Calculated properties

* La2Pd3PtAl2 (space group P3m1): r2SCAN meta-GGA shear modulus G 33.4 GPa, tensile modulus 89.8 GPa, Poisson's ratio 0.34, volumetric mass density 8.44 g/cm3, K 92.3 GPa, A_U 0.23